Cr_Mo in molybdenite (MoS₂) (P6₃/mmc) was studied in DD-RSH-CAM (remark: less sure for a partly filled d or f shell; this method missed its lab check), where its (0/-) thermodynamic transition level below the conduction band edge equals 0.61 eV.

self-trapped holes (a peroxide at charge +2) in amorphous Ga-Zn oxide (Ga:Zn = 1:5) (on atoms within a few Å of an O site at the VBM, initial O–Zn bond lengths 1.90, 1.98, 1.98 and 2.01 Å) was studied in HISS (remark: a learned potential made the glass; not checked against measurements, and a related check on crystals missed; a single hole may be bound too weakly; one site in one model; includes a lasting rearrangement of the glass), where its (2+/+) thermodynamic transition level below the conduction band edge equals 1.71 eV, its (+/0) thermodynamic transition level below the conduction band edge equals 2.73 eV, its (2+/+) thermodynamic transition level above the valence band edge equals 1.71 eV and its (+/0) thermodynamic transition level above the valence band edge equals 0.69 eV.

H interstitial in 1:1:1 (In:Sn:Zn) amorphous In-Sn-Zn oxide (150-atom cell, configuration 5) was studied in r2SCAN meta-GGA (remark: a learned potential made the glass; not checked against measurements; the RPA puts such levels lower in energy; the trap may ionise in a larger cell), where its trap depth below E_C of the (+1/-1) level, with the energetically preferred site taken for each charge equals -0.80 eV.

Within r2SCAN meta-GGA, chlorine incorporated in place of oxygen in an amorphous In-Ga-O network (In-to-Ga ratio of 1 to 5) (O site originally coordinated by three Ga atoms at 1.84, 1.84 and 1.92 Å) (remark: a learned potential made the glass; not checked against measurements; one site in one model; one of its charges may have a lower form; includes a lasting rearrangement of the glass) is found to have a (+/-) thermodynamic transition level below the conduction band edge of -0.16 eV.

hydrogen interstitial in a-SnO₂ (mean across sites) was studied in DD-PBE0 (remark: a learned potential made the glass; not checked against measurements; some of its traps are shallow in r2SCAN, and may ionise in a larger cell), where its (+/-) thermodynamic transition level below the conduction band edge equals -0.51 eV and its (+1/-1) charge transition level below the conduction band minimum, after any downhill hop in each charge state equals -0.52 eV.

O_i in a-In-Zn-O (In:Zn = 2:1) (at a site where it relaxes in charge state 0 to a peroxide ion, with O–In bonds of 2.21 and 2.37 Å on one O and 2.18 and 2.18 Å on the other) was studied in DD-PBE0 (remark: a learned potential made the glass; not checked against measurements, and a related check on crystals missed; a single hole may be bound too weakly; one site in one model; includes a lasting rearrangement of the glass), where its (0/-) thermodynamic transition level below the conduction band edge equals 0.07 eV, its (-/2-) thermodynamic transition level below the conduction band edge equals 1.65 eV, its (0/-) thermodynamic transition level above the valence band edge equals 2.52 eV and its (-/2-) thermodynamic transition level above the valence band edge equals 0.94 eV.

one H sitting in an O vacancy of amorphous In-W oxide having In:W = 5:1 (mean across sites) was studied in r2SCAN meta-GGA (remark: a learned potential made the glass; not checked against measurements; the RPA puts such levels lower in energy; single trapped electrons weren't searched, and may be lower in hybrids; some of its traps are shallow in r2SCAN, and may ionise in a larger cell), where its (+/-) thermodynamic transition level below the conduction band edge equals -0.60 eV and its (+1/-1) charge transition level below the conduction band minimum, after any downhill hop in each charge state equals -0.71 eV.

H_i in a-In-Sn-O (In:Sn = 9:1) (averaged over samples) was studied in HISS (remark: a learned potential made the glass; not checked against measurements; some of its traps are shallow in r2SCAN, and may ionise in a larger cell), where its trap depth below E_C of the (+1/-1) level, with the energetically preferred site taken for each charge equals -0.86 eV.

O_i in a-In-Zn-O (In:Zn = 5:1) (mean across sites) was studied in r2SCAN meta-GGA (remark: a learned potential made the glass; not checked against measurements, and a related check on crystals missed; the RPA puts such levels lower in energy), where its (0/2-) thermodynamic transition level below the conduction band edge equals 0.37 eV.

interstitial H in amorphous In-Hf oxide (In:Hf = 5:1) (155-atom sample no. 4) was studied in DD-PBE0 (remark: a learned potential made the glass; not checked against measurements), where its (+1/-1) CTL below the CBM (minimum-energy site for each charge, hydridic H only at -1) equals -0.68 eV and its trap depth below E_C of the (+1/-1) level, with the energetically preferred site taken for each charge equals 0.11 eV.

Within HSE06 hybrid DFT, O interstitial in 3:1:2 (In:Ga:Zn) amorphous In-Ga-Zn oxide (where the defect of charge 0 is a peroxide species, first O coordinated to Zn at 1.99 Å and In at 2.29 and 2.36 Å, second to In at 2.15 and 2.48 Å) (remark: a learned potential made the glass; not checked against measurements, and a related check on crystals missed; a single hole may be bound too weakly; one site in one model) is found to have a (0/-) thermodynamic transition level below the conduction band edge of 0.57 eV, a (-/2-) thermodynamic transition level below the conduction band edge of 1.12 eV, a (0/-) thermodynamic transition level above the valence band edge of 1.64 eV and a (-/2-) thermodynamic transition level above the valence band edge of 1.09 eV.

Within DD-PBE0, F on O's site in amorphous In-Ga-Zn oxide (In:Ga:Zn = 3:1:1) (at an O site originally bonded to In at 2.12 Å, In at 2.24 Å, In at 2.34 Å, In at 2.37 Å) (remark: a learned potential made the glass; not checked against measurements; one site in one model; one of its charges may have a lower form; the ion has left its site, so it's more like an interstitial near a neutral vacancy; includes a lasting rearrangement of the glass) is found to have a (+/-) thermodynamic transition level below the conduction band edge of -0.80 eV.

Within HSE06 (relaxed in HSE06), O interstitial in 10:1:1 (In:Ga:Zn) amorphous In-Ga-Zn oxide (at a site where it relaxes in charge state 0 to a peroxide ion, with O–In bonds of 2.17 and 2.21 Å on one O and 2.16 and 2.24 Å on the other) (remark: a learned potential made the glass; not checked against measurements, and a related check on crystals missed; one site in one model; includes a lasting rearrangement of the glass) is found to have a (0/-) thermodynamic transition level below the conduction band edge of -0.31 eV, a (0/2-) thermodynamic transition level above the valence band edge of 1.84 eV and a (0/-) thermodynamic transition level above the valence band edge of 2.41 eV.

Zn_W in free-standing monolayer 2H-WS₂ was studied in rev-vdW-DF2 (remark: such values missed their lab check), where its (-/2-) thermodynamic transition level below the conduction band edge equals -0.16 eV.

Naᵢ in monoclinic ZrO₂ (P2₁/c) was studied in HSE06 hybrid DFT (remark: a lower state may be missing; the host's gap may be too narrow; this method missed its lab check), where its (+/0) thermodynamic transition level below the conduction band edge equals 0.28 eV.

H_O (one H on an O site) in amorphous In-Sn-Zn oxide with In:Sn:Zn = 4:1:1 (mean across sites) was studied in HISS (remark: a learned potential made the glass; not checked against measurements; some of its traps are shallow in r2SCAN, and may ionise in a larger cell; leaves out sites that trap nothing; at some sites another trap is over 1 eV lower), where its (+/-) thermodynamic transition level below the conduction band edge equals -0.84 eV and its (+1/-1) charge transition level below the conduction band minimum, after any downhill hop in each charge state equals -1.01 eV.